| Compound | Symmetry | Case | Theory | Remark | Result |
|---|---|---|---|---|---|
| Cr8Ni | C2/m | - | MEAM (force field) | - | volume 11.8 Å³/atom |
| MgZrRuRh | P4mm | substitutional Sn impurity at the Mg site, on 1 of 8 sublattice sites | r²SCAN+rVV10 | - | density of states within about 0.4 eV of the Fermi level 0.393 states/eV per atom |
| NiCuIn4 | P4/mmm | - | HSE06 | doubtful: it includes the strain energy of another functional's geometry | formation energy -0.14 eV/atom |
| BaPbF6 | R-3m | neutral F vacancy, 24-atom host supercell | TASK | - | net spin moment of the cell 0.998 μB; largest spin moment on one atom 0.338 μB |
| CaGaI3(110) surface | C2/m | 6.5 Å thick film | TASK | - | ionization energy 6.36 eV |
| Li2CuO2 | C2/m | substitutional Cd impurity at the Li site, on 1 of 12 sublattice sites | PBEsol | - | substitution energy 2.70 eV |
| Mo4GaSe8 | F-43m | - | PBEsol | - | density of states within about 0.4 eV of the Fermi level 0.551 states/eV per atom; spin polarisation near the Fermi level -8.19 %; largest spin moment on one atom 0.151 μB |
| TaSn2 | I4/mcm | (101) surface, 10.8 Å film | r2SCAN | - | mean distance to the nearest neighbour 2.815 Å; distance between the film's outermost nuclei 9.419 Å; shortest distance between two atoms 2.692 Å |